First-principles data

Within strained cells' levels (r2SCAN, without spin-orbit coupling), beryllium polonide [P6₃mc] (temperature: 900, bands: hse06, carriers: electrons, doping: 19) is found to have an electron deformation potential of 2.6 eV.
Cs₂BiVO₆ [Pnma] (temperature: 900, bands: hse06, carriers: electrons, doping: 19) was studied in strained cells' levels (r2SCAN, without spin-orbit coupling), where its electron deformation potential equals 2.8 eV.
ordered Ag₃Sn₄.₅Ge₀.₅P₆ [I4̄] (temperature: 900, bands: hse06, carriers: electrons, doping: 19) was studied in strained cells' levels (r2SCAN, without spin-orbit coupling), where its electron deformation potential equals 1.9 eV.
AgInSiTe₄ [I4̄] (temperature: 900, bands: hse06, carriers: electrons, doping: 19) was studied in strained cells' levels (r2SCAN, without spin-orbit coupling), where its electron deformation potential equals 1.1 eV.
Within strained cells' levels (r2SCAN, without spin-orbit coupling), Pb₇Bi₄Se₁₃ [C2/m] is found to have an electron deformation potential of 3.6 eV.
In2S3 [Fddd] (temperature: 300, bands: hse06, carriers: electrons, doping: 19) was studied in strained cells' levels (r2SCAN, without spin-orbit coupling), where its electron deformation potential equals 0.7 eV.
rock salt magnesium telluride (temperature: 600, bands: hse06, carriers: electrons, doping: 19) was studied in strained cells' levels (r2SCAN, without spin-orbit coupling), where its electron deformation potential equals 2.4 eV.
Ag2InGaTe4 [I-4] (temperature: 900, bands: hse06, carriers: electrons, doping: 19) was studied in strained cells' levels (r2SCAN, without spin-orbit coupling), where its electron deformation potential equals 5.9 eV.